Calculated properties

Calculations on lithium aluminum sulfide (LiAlS<sub>2</sub>) [P-3m1] with r2SCAN+D3(BJ) yield a formation energy per atom of -1.5 eV/atom.

With r2SCAN, we obtain for rubidium lithium mercury telluride (RbLiHgTe) [F-43m] a formation energy per atom of -0.7 eV/atom.

Calculations on silver gold oxide (Ag<sub>3</sub>AuO<sub>2</sub>) [R-3m] with LDA (remark: doubtful: it includes the strain energy of another functional's geometry) yield a formation energy per atom of -0.1 eV/atom.

Calculations on ZrMo2C [P63/mmc] with PET-OMat-S (machine-learned potential) yield a formation energy per atom of -0.1 eV/atom.

With r2SCAN, we obtain for the Ca-La-Zn-In compound CaLaZnIn [F-43m] a formation energy per atom of -0.5 eV/atom.

With HSE06, we obtain for ScInBiO2 [I4mm] a formation energy per atom of -1.8 eV/atom.

Calculations on magnesium silver boride (MgAg<sub>3</sub>B) [P6<sub>3</sub>/mmc] with optB86b-vdW yield a formation energy per atom of 0.2 eV/atom.

Calculations on Br1 Cl4 I1 S1 Tl2 [I4mm] with r2SCAN yield a formation energy per atom of -0.6 eV/atom.

Calculations on cesium indium gallium hydride (Cs<sub>2</sub>InGaH<sub>4</sub>) [Amm2] with r2SCAN+D4 (remark: doubtful: it includes the strain energy of another functional's geometry) yield a formation energy per atom of -0.3 eV/atom.

With r2SCAN, we obtain for yttrium titanium nitride (YTi<sub>2</sub>N<sub>3</sub>) [P-3m1] a formation energy per atom of -1.9 eV/atom.

Calculations on AlGa4Sb2As3 [Cm] with r2SCAN yield a formation energy per atom of -0.4 eV/atom.

Calculations on lead hafnium zirconium oxide (Pb<sub>2</sub>HfZrO<sub>6</sub>) [R3] with PBEsol yield a formation energy per atom of -2.5 eV/atom.

With PET-MAD-S 1.6+D3(BJ) (machine-learned potential), we obtain for ordered HgSe<sub>0.25</sub>Te<sub>0.75</sub> [Pmm2] a formation energy per atom of -0.2 eV/atom.

With rVV10, we obtain for Ba2GaAl [R3m] a formation energy per atom of -0.3 eV/atom.

Calculations on Ba1 C1 Cd1 F2 O3 [P6<sub>3</sub>/m] with SevenNet-0 (machine-learned potential) yield a formation energy per atom of -2.3 eV/atom.

With HSE06, we obtain for NiAs-type SnCu [P63/mmc] a formation energy per atom of 0.0 eV/atom.

With PBEsol, we obtain for Ge1 O4 Ti1 [Pmc2<sub>1</sub>] a formation energy per atom of -2.4 eV/atom.

Calculations on Ti4FeNi [P4/mmm] with r2SCAN yield a formation energy per atom of -0.2 eV/atom.

With HSE06, we obtain for the Ba-Sr-Cu-Ga compound Ba<sub>2</sub>SrCu<sub>6</sub>Ga<sub>3</sub> [C2/m] a formation energy per atom of -0.2 eV/atom.

With PET-MAD-S 1.6 (machine-learned potential), we obtain for the Ba-Sr-Cu-Ga compound BaSrCuGa [R3m] a formation energy per atom of -0.3 eV/atom.

With r2SCAN+SOC, we obtain for Be3 S3 Se1 Zn1 [P3m1] a formation energy per atom of -1.1 eV/atom.

With PBEsol, we obtain for CaAgGa2Ge [I4mm] a formation energy per atom of -0.4 eV/atom.

With LDA, we obtain for Al3B2P4Sb [R3m] (remark: doubtful: it includes the strain energy of another functional's geometry) a formation energy per atom of -0.1 eV/atom.

Calculations on the Y-Au-Ga compound YAu<sub>2</sub>Ga<sub>3</sub> [P6/mmm] with AM05 yield a formation energy per atom of -0.5 eV/atom.

Calculations on niobium tungsten sulfide (NbW<sub>3</sub>S<sub>8</sub>) [R-3m] with LDA (remark: doubtful: it includes the strain energy of another functional's geometry) yield a formation energy per atom of -0.8 eV/atom.

Calculations on Ag2 B1 Ga1 Te4 [I-4] with optB88-vdW (remark: doubtful: it includes the strain energy of another functional's geometry) yield a formation energy per atom of 0.0 eV/atom.

With PET-MAD-S 1.6 (machine-learned potential), we obtain for Cl2 H1 K1 [R-3m] a formation energy per atom of -1.4 eV/atom.

Calculations on Be1 Cu2 Ge1 Te4 [I-42m] with r2SCAN yield a formation energy per atom of -0.2 eV/atom.

Calculations on barium aluminum tantalum oxide (Ba<sub>2</sub>AlTaO<sub>6</sub>) [P4/mmm] with vdW-DF-cx (remark: doubtful: it includes the strain energy of another functional's geometry) yield a formation energy per atom of -3.3 eV/atom.

With LDA, we obtain for InGaAlAs3 [Cm] a formation energy per atom of -0.3 eV/atom.

With LDA, we obtain for the W-Pt compound WPt<sub>3</sub> [P4/mmm] a formation energy per atom of -0.3 eV/atom.

With SevenNet-l3i5 (machine-learned potential), we obtain for RbNa2CuO2 [I4/mmm] a formation energy per atom of -1.1 eV/atom.